DFT results

1. SiRu2O6 in P-31m, No. 162: DFT-LDA average DOS within approximately ±0.2 eV of the Fermi level 0.747 states/eV per atom, maximum spin magnetic moment on a single atom 0.000 μB